DFT results

formula & symmetry & case & theory & work function [eV] \\
\hline
La$_{2}$MgCa (110) & #99 & film thickness 7.8 Å & DFT (r2SCAN) & 2.84 \\